Computed values

PBE gives MnP-type nickel monosilicide (Pnma) a formation energy of -0.50 eV per atom. When it is measured, the formation enthalpy is -89.6 kJ/mol, or -0.464 eV/atom (298 K).